Calculated properties

HSE06 predicts that a Si vacancy near the interface of SiO2 on 4H-SiC(11-20) (4H-SiC region, 3.8 Å from interface no. 2, 4 C in the site's first coordination shell) (remark: one site in one model; this method missed its lab check) has a transition level above valence band of 4H-SiC (-1/-2) of 2.30 eV, a transition level below conduction band of 4H-SiC (-1/-2) of 0.83 eV, a transition level above valence band of amorphous SiO2 (-1/-2) of 4.42 eV, a transition level below conduction band of amorphous SiO2 (-1/-2) of 3.05 eV, a transition level above valence band of 4H-SiC (-2/-3) of 2.82 eV and a transition level below conduction band of 4H-SiC (-2/-3) of 0.32 eV.